Computed values

crystal; system; method; result
gas-phase silyl-transfer TS leading from the reactants In(CH3)3 and Si2Cl6 to the products In(SiCl3)(CH3)2 and SiCl3CH3; singlet pathway, elementary step 2 of 2; ωB97X-D3(BJ); "In-C bond length (bond that breaks during the reaction) 2.99 Å; Mayer bond order of the In–C bond broken in the reaction 0.13; scissile Si–Si bond distance 2.54 Å; Mayer BO for the Si-Si bond that undergoes cleavage 0.67; distance between the In and Si atoms that become bonded in the reaction 3.24 Å; Mayer bond order (MBO) of the In–Si bond created during the reaction 0.10"
the transition state of the gas-phase protolysis InCp + HI → InI + CpH; singlet path; ωB97X-D3(BJ); "d(In–C) of the breaking bond 2.84 Å; bond order (Mayer) of the In–C bond undergoing cleavage 0.84; d(H–I) of the breaking bond 1.79 Å; bond order (Mayer) of the H–I bond undergoing cleavage 0.64; forming In–I bond length 3.27 Å; Mayer bond order of the forming In-I bond 0.26"
the gas-phase protolysis In(CH3)2(OH) + H2O → In(CH3)(OH)2 + CH4; -; ωB97X-D3(BJ); "bond length r(In–C) (reactant 1, reacting bond) 2.14 Å; Mayer bond order of the reacting In-C bond in the first reactant 1.04; Hirshfeld partial charge on the In atom of the first reactant 0.65 e; H–O interatomic distance for the bond undergoing reaction in the second reactant 0.96 Å; Mayer bond order in reactant 2 of the H–O bond involved in the reaction 1.00"